formula  symmetry  system  theory  remark  formation energy E_f [eV]
Sc10Ge3Te3  P-62m  Sc_Te^0, 32-atom supercell, referenced to the pure elements  DFT (r2SCAN)  -  3.46
kononovite (MgNaSO4F)  -  V_F^0, 32-atom supercell, referenced to the pure elements  DFT (LDA)  -  7.43
Nb3Mo4  R3m  neutral Nb vacancy (site 3 of 3), 28-atom cell, Mo-rich  BEEF-vdW  doubtful: it includes the strain energy of another functional's geometry  3.62
IrSc6O12  R-3  H_i^0, 38-atom supercell, referenced to the pure elements  SevenNet-0 (machine-learned potential)  -  -1.15
SnSc3N2  P63/mmc  Sc_Sn^0, 36-atom supercell, referenced to the pure elements  hybrid DFT (HSE06)  doubtful: it includes the strain energy of another functional's geometry  1.83
Zn6Pt5  Immm  V_Zn^0 (13-fold site), in the zinc-rich limit, using a cell of 33 atoms  DFT (r2SCAN)  -  1.66
HfSiS  P4/nmm  V_S^0, 24-atom supercell, referenced to the pure elements  DFT-PBEsol  -  3.69
Ga2Sc6O  Fm-3m  Ga_Sc^0, 36-atom supercell, referenced to the pure elements  DFT (r2SCAN)  -  0.39
Ge2Si3  I41  Li_i^0, in the germanium-rich limit, using a cell of 40 atoms  DFT-PBEsol  -  0.13
Hf3Zr3NbN8  R-3m  neutral Zr vacancy, 30-atom cell, from the pure elements  DFT (r2SCAN)  -  3.19
Sn3HfO8  P2  V_O^0 (site 1 of 4), 24-atom supercell, referenced to the pure elements  DFT (LDA)  doubtful: it includes the strain energy of another functional's geometry  4.43
Ga4Cr  Im-3m  V_Ga^0, in the gallium-rich limit, using a cell of 25 atoms  SG4  doubtful: it includes the strain energy of another functional's geometry  3.40
AgScP2O7  C2  Cu_i^0, 33-atom supercell, referenced to the pure elements  TM  doubtful: it includes the strain energy of another functional's geometry  3.81
AlMg3Ba2  R-3m  V_Mg^0, 24-atom supercell, referenced to the pure elements  PET-OMat-S (machine-learned potential)  -  0.65
CaKCl3  Cmcm  V_Cl^0 (site 1 of 2), 30-atom supercell, referenced to the pure elements  DFT-PBEsol  -  4.54
Sn3Sr5  Fmmm  H_i^0, in the tin-rich limit, using a cell of 32 atoms  DFT-PBEsol  -  -0.73
Ga2InCa5  Fmmm  V_Ca^0 (14-fold site), 32-atom supercell, referenced to the pure elements  DFT-PBEsol  -  1.60
Pt3TiS3Se5  Cm  S_Se^0 (site 2 of 5), 24-atom supercell, referenced to the pure elements  HSE06+D3(BJ)  doubtful: it includes the strain energy of another functional's geometry  -0.07
In4SnMnS8  R3m  Sn_S^0 (next to 3 In and 1 Sn), 28-atom supercell, referenced to the pure elements  hybrid DFT (HSE06)  not the ground state; doubtful: it includes the strain energy of another functional's geometry  1.65
Pd2MoGe3  Pmc21  Mo_Ge^0 (next to 2 Ge, 1 Mo and 5 Pd), 24-atom supercell, referenced to the pure elements  PET-MAD-S 1.6 (machine-learned potential)  -  2.54
Ir3PtNi4Si8  Pm  neutral Ir vacancy (next to 4 Ir and 6 Si), 32-atom cell, from the pure elements  PET-OMat-S (machine-learned potential)  -  1.64
Ti2MnO4  I41/amd  V_Mn^0, 28-atom supercell, referenced to the pure elements  DFT-PBEsol  -  -0.77
NbCo3Ni3Al  Amm2  neutral Co vacancy (site 2 of 2), 32-atom cell, from the pure elements  SOGGA  doubtful: it includes the strain energy of another functional's geometry  1.79
AlSc3O6  C2/m  Al_Sc^0 (6-fold site), 40-atom supercell, referenced to the pure elements  DFT (LDA)  doubtful: it includes the strain energy of another functional's geometry  1.53
AgY4  I4/mmm  V_Y^0 (4-fold site), in the silver-rich limit, using a cell of 25 atoms  DFT (r2SCAN)  -  1.61
MgTiRh4Zn2  P4/mmm  neutral Zn vacancy (site 2 of 2), 32-atom cell, from the pure elements  DFT-PBEsol  -  3.14
PtRhY  Imma  Y_Pt^0, 36-atom supercell, referenced to the pure elements  AM05  doubtful: it includes the strain energy of another functional's geometry  1.60
ZnSiO3  R32  V_O^0 (2-fold site), 40-atom supercell, referenced to the pure elements  DFT (r2SCAN)  -  6.49
TaTi3C4  Cmmm  neutral C vacancy (next to 1 Ta and 5 Ti), 48-atom cell, from the pure elements  MS-PBEl  doubtful: it includes the strain energy of another functional's geometry  0.82
AgIrRu6  P4/mmm  V_Ag^0, 32-atom supercell, referenced to the pure elements  optPBE-vdW  doubtful: it includes the strain energy of another functional's geometry  0.79
CuNbMg14  P-6m2  H_i^0, 48-atom supercell, referenced to the pure elements  DFT-PBEsol  -  -0.40
NiPt2Mg  P4/mmm  Ni_Mg^0, 32-atom supercell, referenced to the pure elements  DFT (r2SCAN)  -  1.61